Simulation summary

## the second transition state in the aqueous cleavage of the Si-Si bond of Si(OH)F-Si on an edge of a ten-atom cage cut from silicon and capped with H, as on a (100) face (a cluster model of silicon) by water (helped by H3PO4), 3 further explicit waters, etchant at 1 mol/L, associative path; at this point: Si-Si breaks
ωB97M-V/SMD//B3LYP-D4 results
Wiberg bond index of the Si–Si bond to the leaving group: 0.09
intrinsic atomic orbital partial charge on the central silicon atom: 1.54 e
IAO partial charge of the leaving silicon atom: -0.43 e

## the second transition state in the aqueous oxidation of the Si-Si bond of SiH2-SiH2 in the ring SiH2(SiH2)5 (a cluster model of amorphous silicon) by H2O2, 3 further explicit waters, etchant at 1 mol/L, multistep oxidation; at this point: Si-O forms, Si-Si breaks, O-O breaks and H transfer
ωB97M-V/SMD//B3LYP-D4 results
Wiberg bond index of the Si–Si bond to the leaving group: 0.73
intrinsic atomic orbital partial charge on the central silicon atom: 0.60 e
IAO partial charge of the leaving silicon atom: 0.16 e

## transition state 2 in the aqueous-phase scission of the Si-Si bond of Si(OH)3-SiH2F, a cluster model of Si, by HF, 3 further explicit waters, etchant at 1 mol/L, associative path; at this point: Si-Si breaks
ωB97M-V/SMD//B3LYP-D4 results
Wiberg bond index of the Si–Si bond to the leaving group: 0.25
intrinsic atomic orbital partial charge on the central silicon atom: 1.90 e
IAO partial charge of the leaving silicon atom: 0.27 e

## the second transition state in the aqueous oxidation of the Si-Si bond of Si(SiH3)F2-SiH3 (a cluster model of silicon) by H2O2, 4 further explicit waters, etchant at 1 mol/L, multistep oxidation; at this point: Si-O forms, Si-Si breaks, O-O breaks and H transfer
ωB97M-V/SMD//B3LYP-D4 results
Wiberg bond index of the Si–Si bond to the leaving group: 0.70
intrinsic atomic orbital partial charge on the central silicon atom: 1.28 e
IAO partial charge of the leaving silicon atom: 0.26 e

## first transition state in the aqueous oxidation of the Si-Si bond of SiF3-SiH3 (a cluster model of silicon) by H2O2 with HF, 3 further explicit waters, etchant at 1 mol/L, its parts already together, multistep oxidation; at this point: Si-O forms and 2 H transfers
ωB97M-V/SMD//B3LYP-D4 results
Wiberg bond index of the Si–Si bond to the leaving group: 0.91
intrinsic atomic orbital partial charge on the central silicon atom: 1.64 e
IAO partial charge of the leaving silicon atom: 0.32 e
WBI of the forming Si–O bond: 0.38

## first transition state in the aqueous oxidation of the Si-Si bond of SiH(OH)2-SiH3 (a cluster model of silicon) by peracetic acid with HF, 3 further explicit waters, etchant at 1 mol/L, its parts already together, multistep oxidation; at this point: Si-O forms and H transfer
ωB97M-V/SMD//B3LYP-D4 results
Wiberg bond index of the Si–Si bond to the leaving group: 0.93
intrinsic atomic orbital partial charge on the central silicon atom: 1.22 e
IAO partial charge of the leaving silicon atom: 0.32 e
WBI of the forming Si–O bond: 0.25

## second transition state in the aqueous cleavage of the Si-Si bond of SiH(SiH3)(OH)-SiH3 (a cluster model of silicon) by OH⁻ with N(CH3)4⁺, 3 further explicit waters, etchant at 1 mol/L, its parts already together, associative path; at this point: Si-Si breaks
ωB97M-V/SMD//B3LYP-D4 results
Wiberg bond index of the Si–Si bond to the leaving group: 0.32
intrinsic atomic orbital partial charge on the central silicon atom: 1.10 e
IAO partial charge of the leaving silicon atom: -0.18 e

## the second transition state in the aqueous oxidation of the Si-Si bond of SiH2(NH2)-SiH3 (a cluster model of silicon-rich nitride) by peracetic acid, 3 further explicit waters, etchant at 1 mol/L, multistep oxidation; at this point: 2 Si-O bonds form, Si-Si breaks and O-O breaks
ωB97M-V/SMD//B3LYP-D4 results
Wiberg bond index of the Si–Si bond to the leaving group: 0.69
intrinsic atomic orbital partial charge on the central silicon atom: 0.91 e
IAO partial charge of the leaving silicon atom: 0.40 e
WBI of the forming Si–O bond: 0.07

## the second transition state in the aqueous cleavage of the Si-Si bond of Si(OH)3-Si(GeH3)3 (a cluster model of SiGe) by HF, 3 further explicit waters, etchant at 1 mol/L, associative path; at this point: Si-Si breaks
ωB97M-V/SMD//B3LYP-D4 results
Wiberg bond index of the Si–Si bond to the leaving group: 0.22
intrinsic atomic orbital partial charge on the central silicon atom: 1.92 e
IAO partial charge of the leaving silicon atom: -0.40 e

## TS2 for aqueous cleavage of the Si-Si bond of SiH(SiH3)2-SiH3 (silicon cluster model) by OH⁻, 6 further explicit waters, etchant at 1 mol/L, associative path; at this point: Si-Si breaks
ωB97M-V/SMD//B3LYP-D4 results
Wiberg bond index of the Si–Si bond to the leaving group: 0.29
intrinsic atomic orbital partial charge on the central silicon atom: 0.56 e
IAO partial charge of the leaving silicon atom: -0.16 e

## intermediate in the aqueous oxidation of the Si-Si bond of SiH(OH)-Si on an edge of a ten-atom cage cut from silicon and capped with H, as on a (100) face (a cluster model of silicon) by H2O2 with F⁻, 3 further explicit waters, etchant at 1 mol/L, its parts already together, multistep oxidation; at this point: adduct
ωB97M-V/SMD//B3LYP-D4 results
Wiberg bond index of the Si–Si bond to the leaving group: 0.86
intrinsic atomic orbital partial charge on the central silicon atom: 0.86 e
IAO partial charge of the leaving silicon atom: -0.03 e

## second transition state in the aqueous cleavage of the Si-Si bond of SiF3-Si(GeH3)3 (a cluster model of SiGe) by OH⁻, 3 further explicit waters, etchant at 1 mol/L, associative path; at this point: Si-O forms
ωB97M-V/SMD//B3LYP-D4 results
Wiberg bond index of the Si–Si bond to the leaving group: 0.79
intrinsic atomic orbital partial charge on the central silicon atom: 1.68 e
IAO partial charge of the leaving silicon atom: -0.10 e
WBI of the forming Si–O bond: 0.20

## the first transition state in the aqueous cleavage of the Si-Si bond of SiH3-SiH3 (a cluster model of silicon) by HF2⁻, 4 further explicit waters, etchant at 1 mol/L, associative path; at this point: Si-F forms
ωB97M-V/SMD//B3LYP-D4 results
Wiberg bond index of the Si–Si bond to the leaving group: 1
intrinsic atomic orbital partial charge on the central silicon atom: 0.47 e
IAO partial charge of the leaving silicon atom: 0.37 e
WBI of the forming Si–F bond: 0.15

## second intermediate in the aqueous oxidation of the Si-Si bond of SiH2(NH2)-SiH3 (a cluster model of silicon-rich nitride) by H2O2, 3 further explicit waters, etchant at 1 mol/L, multistep oxidation; at this point: adduct
ωB97M-V/SMD//B3LYP-D4 results
Wiberg bond index of the Si–Si bond to the leaving group: 0.96
intrinsic atomic orbital partial charge on the central silicon atom: 0.81 e
IAO partial charge of the leaving silicon atom: 0.33 e
Si–O Wiberg index for the newly created bond: 0.51

## the third transition state in the aqueous oxidation of the Si-Si bond of SiF3-SiH2F (a cluster model of silicon) by H2O2, 3 further explicit waters, etchant at 1 mol/L, multistep oxidation; at this point: 2 Si-O bonds form, Si-Si breaks, O-O breaks and H transfer
ωB97M-V/SMD//B3LYP-D4 results
Wiberg bond index of the Si–Si bond to the leaving group: 0.60
intrinsic atomic orbital partial charge on the central silicon atom: 1.53 e
IAO partial charge of the leaving silicon atom: 1.08 e
WBI of the forming Si–O bond: 0.23

## third transition state in the aqueous oxidation of the Si-Si bond of Si(AsH2)(SiH3)(OH)-SiH3 (a cluster model of silicon with arsenic) by H2O2, 3 further explicit waters, etchant at 1 mol/L, multistep oxidation; at this point: Si-O forms, Si-Si breaks, O-O breaks and 3 H transfers
ωB97M-V/SMD//B3LYP-D4 results
Wiberg bond index of the Si–Si bond to the leaving group: 0.70
intrinsic atomic orbital partial charge on the central silicon atom: 0.80 e
IAO partial charge of the leaving silicon atom: 0.29 e